Task: estimate the harmonic transition-state theory on RPBE//rev-vdW-DF2 result for the dissociation of adsorbed MoO2Br2 into adsorbed MoOBr2 and O on Si-precovered Mo(110) (10.7 Si atoms per nm²) (slab cell with a surface area of 1.12 nm²) (remark: an adsorbed state may be short-lived; may be too fast, as any rise to the separated fragments isn't counted).
Answer: log10 of the forward rate constant in s⁻¹ (200 °C) 2.3, log10 of the forward rate constant in s⁻¹ (300 °C) 4.2 and log10 of the forward rate constant in s⁻¹ (400 °C) 5.4

Q: What does DFT-r2SCAN give for a Zn atom (neighbours O at 1.92, 1.92 and 2.03 Å; H at 1.70 Å; nearest metal Ga at 2.96 Å; 1.7 Å from the defect) at an O vacancy holding one H (charge -1; as H on metal; the missing O was bonded to 2 In and 2 Zn; nearest metals Zn at 1.8 Å, Zn at 1.9 Å, In at 2.4 Å, In at 3.1 Å and Zn at 3.5 Å) in amorphous multicomponent oxide with In, Ga and Zn cations in a mole ratio of 2:1:3 (remark: not checked against measurements; a learned potential made the glass; the structure isn't a minimum in HSE06; it may ionize in a larger cell; metals trap two of the electrons, and in HSE06 such forms are almost never as stable as charge +1; without the cell's charged background, about 0.2 eV higher per unit of positive charge; with the core hole its sign may differ)?
A: The initial-state Zn 1s binding-energy shift (relative to its element's mean in the defect-free film) is 0.60 eV and the initial-state Zn 1s binding-energy shift (relative to the same atom without the defect) is 0.68 eV.

Task: estimate the ωB97X-D3(BJ) (ωB97X-V for some structures) result for the gas-phase ligand-exchange reaction Co(CH2CHCH2)(CO)3 + SiCl4 → CoCl(CO)3 + SiCl3CH2CHCH2.
Answer: transition-state entropy at 298 K and 1 bar (relative to the separated reactants, singlet path, step 2 of 2) -163.3 J/(mol K) and zero-point contribution to the transition-state enthalpy (relative to the separated reactants, singlet path, step 2 of 2) -3.8 kJ/mol

Task: estimate the r2SCAN+rVV10//rev-vdW-DF2 result for the dissociation of adsorbed N2O into adsorbed N2 and O on Cl-precovered Ru(0001) (5.9 Cl atoms per nm²) (slab cell with a surface area of 1.02 nm²) (remark: not checked against measurements).
Answer: reaction energy (each species adsorbed separately) -3.11 eV

Q: What does r2SCAN ΔSCF on r2SCAN+rVV10 geometries give for an F atom (in a molecule with no bond to the surface; bonded to C; one of 8 alike) of intact adsorbed octafluorocyclobutane on clean a-InGaZnO4 slab (θ = 0.86 nm⁻²) (remark: its lab check passed, but had no case like this; one small patch, and a learned potential made the glass)?
A: The core-level F 1s binding energy (from the vacuum level of the adsorbate-free surface, calibrated to one measured line) is 693.97 eV.

Q: What does DFT-r2SCAN give for the O-O pair (O_{S}–O_{S}) in 2H-molybdenum(IV) sulfide (space group P6_3/mmc, hexagonal) (2H polytype, at the measured lattice, charge 0, D3h symmetry, atom: the other of the defect's two O, with 3 Mo and 1 O as neighbours)?
A: The single-atom (Einstein) wavenumber (stiffest axis, with all other atoms held) is 574 cm-1, the single-atom (Einstein) wavenumber (middle axis, with all other atoms held) is 452 cm-1 and the single-atom (Einstein) wavenumber (softest axis, with all other atoms held) is 451 cm-1.

Task: estimate the ωB97M-V/SMD//B3LYP-D4 result for the intermediate in the aqueous cleavage of the Si-N bond of Si(NHSiH3)2(NH2)-NH2 (a cluster model of silicon nitride) by HF with H3PO4 (3 further explicit waters, etchant at 1 mol/L, its parts already together, associative path; at this point: adduct).
Answer: Si-N Wiberg bond order (bond to the leaving group) 0.54, intrinsic atomic orbital charge on the central Si 1.78 e, intrinsic atomic orbital charge on the leaving N -0.78 e and Si-F Wiberg bond order (new bond) 0.47

Task: estimate the DFT-HSE06 result for F on O's site next to Y on Hf's site in HfO2 (space group Pca21) (charge -1, spin 1/2, on the O site with 3 Hf at a mean 2.10 Å, about C1 symmetry, nucleus: O with 4 Hf at 2.12 to 2.21 Å, 2.13 Å from the atom with the most spin) (remark: this charge is never the stable one; the electron may be partly the host's own).
Answer: isotropic ¹⁷O hyperfine coupling a -10.5 MHz, axial ¹⁷O hyperfine coupling b (A∥ = a + 2b) -7.44 MHz, quadrupole coupling eQVzz/h of ¹⁷O 0.85 MHz, field-gradient asymmetry η 0.87, net spin on the atom (in its Voronoi cell) 0.097 electrons and net s spin on the atom (in its PAW sphere) 0.001 electrons

Task: estimate the binary-encounter-Bethe (BEB) theory on G0W0 levels//ωB97X-D3(BJ) result for gaseous SnEt (name: ethyltin) (remark: not checked against measurements).
Answer: electron-impact ionization rate coefficient (Maxwellian electrons, kT = 2 eV) 1.5e-15 m³/s, electron-impact ionization rate coefficient (Maxwellian electrons, kT = 3 eV) 6.9e-15 m³/s, electron-impact ionization rate coefficient (Maxwellian electrons, kT = 5 eV) 2.9e-14 m³/s and electron-impact ionization rate coefficient (Maxwellian electrons, kT = 10 eV) 1.1e-13 m³/s

Q: What does ωB97X-D3(BJ) give for the reactant-side complex (gas-phase ligand exchange, TaH2Cl3 + BH3 → TaH3Cl2 + BH2Cl) (singlet state)?
A: The H-B Mayer bond order (additional bond between the two reactants) is 0.60 and the total Hirshfeld charge on the first reactant's atoms is 0.07 e.

Task: estimate the CCSD(T)//ωB97X-D3(BJ) result for the gas-phase ligand-exchange reaction RuOF4 + BCl3 → RuOClF3 + BCl2F (remark: not checked against measurements; part of the path wasn't followed, so the barrier may be higher; its basis overbinds saddles with such heavy atoms, so the barrier is probably too low).
Answer: activation enthalpy at 298 K (from separated reactants, singlet path) 14.2 kJ/mol

Q: What does r2SCAN+rVV10 give for a surface O atom (bonded to Si, and to Si of the adsorbate; 0.3 Å below the adsorbate-free surface's top heavy atom) beside the adsorbed product of the step O-H* + SiMe(OMe)3 → O-SiMe(OMe)2* + MeOH on α-cristobalite SiO2(101) slab with single (Q3) silanols at a coverage of 4.9 nm⁻² (θ = 0.61 nm⁻²) (remark: the product may have lower forms)?
A: The bond length O-Si is 1.61 Å and the bond length O-Si (to the adsorbate) is 1.62 Å.